Calculated properties

Compound; Symmetry; System; Method; Remark; Result
Al2O3 on (001) silicon; -; "Si dangling bond (backed by two Si and one O) (charge +1; 0.1 Å into the Si from the interface; nearest its centre are Si at 0.0 Å, O at 1.7 Å and O at 1.8 Å) in a stack"; PBEsol on HSE06 geometries; "atoms' shifts narrowly missed their lab check; one small model of the interface"; "initial-state Si 2p binding-energy shift caused by the defect (one atom 3.8 Å from the defect's centre) 0.32 eV; initial-state Si 2p binding-energy shift caused by the defect (one atom 3.9 Å from the defect's centre, the 3rd highest in value of 3 sorts there) 0.09 eV; initial-state Si 2p binding-energy shift caused by the defect (one atom 3.9 Å from the defect's centre, the 2nd highest in value of 3 sorts there) 0.34 eV; initial-state Si 2p binding-energy shift caused by the defect (one atom 3.9 Å from the defect's centre, the highest in value of 3 sorts there) 0.42 eV; initial-state O 1s binding-energy shift caused by the defect (one atom 3.9 Å from the defect's centre) 0.26 eV"
bare iridium (111) substrate; -; "band of the rock of CH3 bonded to N (the 2nd highest in wavenumber of 3 such; one mode per cell) at the reacting site after the step SiMe3* → SiMe2* + Me* (earlier: SiMe3(NMe2) dissociates at its bond to NMe2), computational cell 1.0 nm² in area"; rev-vdW-DF2; "such values missed their lab check in r2SCAN+rVV10; the product may have lower forms"; harmonic wavenumber 1093 cm-1
interfacial diffusion of Co at the Rh(111)/β-Si3N4(0001) coincidence interface; -; domain-matched at 25:3 surface unit cells, 30° twist, Si3N4 carrying strains of 2% and 2%; r²SCAN; "this method missed its lab check; an idealized interface"; segregation energy from its most stable site in bulk Rh (negative if bound) -0.33 eV
rutile GeO2; P42/mnm; Tc on Ge's site, charge 0, spin 3/2, about D2h symmetry, nucleus: O with 3 Ge at 1.87 to 1.92 Å, 3.46 Å from the atom with the most spin, mean of 4 alike; PBEsol on HSE06 geometries; -; "isotropic ¹⁷O hyperfine coupling a -2.71 MHz; axial ¹⁷O hyperfine coupling b (A∥ = a + 2b) -0.34 MHz; quadrupole coupling eQVzz/h of ¹⁷O 7.85 MHz; net spin on the atom (in its Voronoi cell) 0.007 electrons"
3R-MoS2; R3m; Rh on Mo's site, in the growth that favours it most, with chemical potentials relative to the elements of -1.17 eV for Rh and -2.38 eV for Mo; r2SCAN+rVV10 with HSE06 band edges; not checked against measurements; formation energy with Fermi level in mid gap 2.86 eV
alpha-Al2O3; -; nearest-neighbor Zr_Al–Ca_Al pair, charge +2, spin 1, about C1 symmetry, nucleus: Al with 6 O at 1.80 to 2.19 Å, 2.19 Å from the atom with the most spin; r2SCAN on HSE06 geometries; -; "quadrupole coupling eQVzz/h of ²⁷Al -6.42 MHz; net spin on the atom (in its Voronoi cell) -0.005 electrons"
am-In2O3; -; "In atom (neighbours O at 2.06, 2.14, 2.26, 2.27, 2.32 and 2.40 Å; nearest metal In at 3.19 Å; 5.8 Å from the defect) at an O vacancy holding one H (charge 0; as H on metal; the missing O was bonded to 4 In; nearest metals In at 2.4 Å, In at 2.5 Å, In at 2.5 Å, In at 2.5 Å and In at 2.6 Å)"; LAK on r2SCAN geometries; "a learned potential made the glass; it may ionize in a larger cell; this form is never the stable one in HSE06"; "net s spin on the atom (in its PAW sphere) 0.003 electrons; net p spin on the atom (in its PAW sphere) 0.002 electrons; net d spin on the atom (in its PAW sphere) 0.000 electrons"
gas-phase ligand exchange between RuH2(O)F2 and SiH4 to form RuH3(O)F and SiH3F; -; -; transition-state theory with Eckart tunneling on PW6B95-D3(BJ)//ωB97X-D3(BJ); "not checked against measurements; a species has a lower, rearranged form"; "log10 of the rate constant in cm³ molecule⁻¹ s⁻¹ (100 °C, high-pressure limit) -16.9; log10 of the rate constant in cm³ molecule⁻¹ s⁻¹ (200 °C, high-pressure limit) -16.2; log10 of the rate constant in cm³ molecule⁻¹ s⁻¹ (300 °C, high-pressure limit) -15.7; log10 of the rate constant in cm³ molecule⁻¹ s⁻¹ (400 °C, high-pressure limit) -15.3"